DFT results

compound; symmetry; case; method; remark; result
1T-vanadium(IV) sulfide; #164; lattice parameters set to CrS2 values; r²SCAN+rVV10; -; net moment 0.3 μB per atom
ZrHfPb2O6; #160; pressure: 6 GPa; SevenNet-0 (machine-learned potential); -; volume 14 Å³ per atom
SrVFeO4; Cm; -; PBE+U; -; volume 15 Å³ per atom
Ru2SrBaO6; #44; -; DFT (r2SCAN); doubtful: it includes the strain energy of another functional's geometry; energy of formation -2.0 eV per atom